Crystal, Symmetry, System, Method, Remark, Result
beta1-Ni3Si, -, -, HSE06 hybrid DFT, -, density of states within about 0.2 eV of the Fermi energy 0.329 states/eV per atom; mean carrier speed at the Fermi energy 1.933 10⁵ m/s
Au7Mn2, P-31m, -, r2SCAN meta-GGA, not the ground state, density of states within about 0.2 eV of the Fermi energy 0.313 states/eV per atom; spin polarisation near the Fermi level -18.72 %; largest local spin magnetic moment μ_spin 4.345 μ_B
Al4Mo3, "I4/mmm, no. 139", on the lattice of Cr3Al4, DFT (PBEsol), -, density of states within about 0.2 eV of the Fermi energy 0.637 states/eV per atom
Fe2MnSi, "Fm-3m, no. 225", +2% biaxial strain in the (001) plane, HSE06 hybrid DFT, -, density of states within about 0.2 eV of the Fermi energy 0.375 states/eV per atom; spin polarisation near the Fermi level -18.81 %; largest local spin magnetic moment μ_spin 3.071 μ_B